Calculated properties

the gas-phase ion-pair formation e⁻ + nBuSH → CH2CH2SH⁻ (as loosely held pieces) + C2H5⁺ + e⁻ (parent molecule: 1-butanethiol) was studied in r2SCAN-D4//ωB97X-D3(BJ) (remark: not checked against measurements), where its minimum energy thermochemically required for the reaction at 0 K equals 9.77 eV. Within a collision-limit estimate on ωB97M(2)//PBE0-D3(BJ), the gas-phase reaction SiH3Me → SiH2Me + H (remark: not checked against measurements) is found to have an upper limit of log10 k∞ (k∞ in s⁻¹) at 200 °C of -25.7, an upper limit of log10 k∞ (k∞ in s⁻¹) at 300 °C of -18.2 and an upper limit of log10 k∞ (k∞ in s⁻¹) at 400 °C of -12.9. OH adsorbate on a bare α-Al2O3(0001) slab (coverage 0.73 per nm², intact) was studied in r2SCAN+rVV10, where its slab deformation energy equals 1.30 eV, its energy cost of distorting the adsorbate from its free geometry to its adsorbed geometry equals 0.01 eV, its E_int between the deformed adsorbate and surface equals -3.42 eV, its E_ads,nl (nonlocal dispersion part of the adsorption energy) equals -0.06 eV, its adsorption ΔZPE equals 0.12 eV and its maximum harmonic frequency of the adsorbate equals 3883 cm-1. A Zn atom (bonded to 3 O; to 4 O without the defect; 2.63 Å from the defect) at an O vacancy holding one H (charge +1; as H on metal; the missing O was bonded to 1 In, 1 Ga and 2 Zn; nearest metals Zn at 1.6 Å, In at 2.2 Å, Zn at 2.6 Å, Ga at 3.1 Å and In at 3.4 Å) in amorphous InGaZnO4 (cooled at 270 K/ps) was studied in r2SCAN (remark: such values missed their lab check; a learned potential made the glass; includes a lasting rearrangement of the glass), where its electric quadrupole interaction constant C_Q(⁶⁷Zn) equals 49.1 MHz and its electric field gradient asymmetry parameter equals 0.20. Within transition-state theory on r2SCAN+rVV10, tris(dimethylamino)silane adsorbed on a full inhibitor layer of butanethiol (bound by BuSH → C4H9* + S* + ½ H2; 2.7 per nm²), less one molecule per cell, on clean W(110) (1.48 nm² cell, gas at 10 Pa) (remark: not checked against measurements; with estimated vibrations) is found to have a log10(equilibrium coverage) of the molecularly adsorbed species at 250 °C, as a fraction of sites and with reactions neglected of -6.1. Within r2SCAN, Pt2Al3 in No. 164 is found to have a unit cell dimension a of 4.211 Å and a cell parameter along the c axis of 5.193 Å. In experiments on Pt2Al3 (P-3m1), a = 4.209 Å (hexagonal). Within ωB97X-D3(BJ), gaseous RhI2⁺ (triplet, rearranged, cation of: rhodium diiodide) is found to have a Rh partial atomic charge (Hirshfeld) of 0.47 e, a Hirshfeld charge per I atom of 0.27 e, an integrated spin density on the Rh atom (Hirshfeld partitioning) of 1.72 and a Hirshfeld ρ_s per I atom of 0.14. Within r2SCAN+rVV10, tetragonal (P42/nmc) HfO2 with Al on 6.25% of the cation sites and compensating vacancies on 1.56% of the O sites (stress-free, one quasi-random Hf30Al2O63 cell) (remark: the tetragonal cell is distorted, and is tetragonal only on average) is found to have an effective coordination number (ECN) of Al of 4.0, an average first-shell bond length of Al of 1.797 Å, an effective coordination number (ECN) of Hf of 6.6, an average first-shell bond length of Hf of 2.128 Å, an effective coordination number (ECN) of O of 3.2 and an average first-shell bond length of O of 2.101 Å. The reaction Ru(dmbd)(CO)3 → Ru(dmbd)(CO)2* + CO* (Ru(dmbd)(CO)3 = tricarbonyl(2,3-dimethylbutadiene)ruthenium) at a full inhibitor layer of butanethiol (bound by BuSH → C4H9S* + ½ H2; 5.6 per nm²) on TiN(100) (clean surface) (1.78 nm² cell) was studied in optB88-vdW//r2SCAN+rVV10 (remark: not checked against measurements; from a constrained structure, not a true saddle; its electronic state is in doubt; the inhibitors move aside, over an unknown barrier; the reference layer relaxed to a lower form), where its reaction barrier from the adsorbed state equals 6.25 eV. Within optB88-vdW//rev-vdW-DF2, dissociation of adsorbed CH3O into CH3* and O* on Si-terminated t-WSi2(112) (tetragonal) (remark: not checked against measurements; the surface itself rearranges) is found to have a surface reaction energy ΔE, each adsorbate in its own cell of -1.03 eV. a 5-layer stack of WS2 in AbA CaC AbA CaC AcA stacking (sites lettered from the bottom, anions in capitals) was studied in HSE06 on r2SCAN+rVV10 geometries (remark: not checked against measurements), where its VBM at Γ relative to the vacuum level above equals -5.500 eV, its wavefunction weight on layer 1 from the bottom at the valence band edge E_v equals 6 %, its wavefunction weight on layer 2 from the bottom at the valence band edge E_v equals 27 %, its wavefunction weight on layer 3 from the bottom at the valence band edge E_v equals 41 %, its wavefunction weight on layer 4 from the bottom at the valence band edge E_v equals 22 % and its wavefunction weight on layer 5 from the bottom at the valence band edge E_v equals 4 %. Within DD-PBE0, hydrogen interstitial defect in a-In-Ga-O, In/Ga = 1/5 (180-atom sample no. 2) (remark: a learned potential made the glass; the activation energy is too high, to judge by measurements) is found to have a minimax barrier for long-range diffusion starting at the lowest-energy site, charge state +1 of 1.35 eV. A freestanding 1.09-nm-diameter nanowire oriented along the [2-1-10] direction of WC in No. 187 (26 atoms per repeat, as W13C13) was studied in r2SCAN (remark: magnetic here, unlike the bulk, perhaps spuriously; functionals differ widely on its moments; its moments gain little, and may vanish with more k-points; another spin state competes), where its highest atom-resolved magnetic moment equals 0.22 μ_B, its minimum atomic magnetic moment m_min (negative when opposite to the largest moment) equals -0.06 μ_B and its Σμ_i over all atoms in the 26-atom cell equals 0.35 μ_B. Interstitial Ti in monoclinic As2Se3 in P21/c was studied in DD-RSH-CAM (remark: a lower state may be missing; less sure for a partly filled d or f shell; this method missed its lab check), where its transition level ε(+3/+2) measured from the VBM equals 0.35 eV, its transition level ε(+3/+2) measured down from the CBM equals 1.84 eV, its transition level ε(+2/0) measured from the VBM equals 1.29 eV and its transition level ε(+2/0) measured down from the CBM equals 0.89 eV. the H-transfer step from adsorbed CH2CHCH(CH2)O to the Mo(110) surface, CH2CHCH(CH2)O* → CH2CH(O)CHCH* + H* was studied in optB88-vdW//rev-vdW-DF2 (remark: not checked against measurements), where its surface reaction energy ΔE, each adsorbate in its own cell equals -0.57 eV. Within r2SCAN on r2SCAN+rVV10 geometries, intact adsorbed 3-hexyne on clean Ru(0001) (coverage 0.99 per nm²) is found to have a WF after adsorption of 4.11 eV.